DFT results

1. Pb2O3 (010) surface (No. 14), 11.5 Å film: LDA (remark: doubtful: it includes the strain energy of another functional's geometry) surface energy 0.96 J/m2
2. Sn2S3Se (No. 6), atomically thin sheet, 1 layer: PBE+D3(BJ) (remark: doubtful) EA 5.13 eV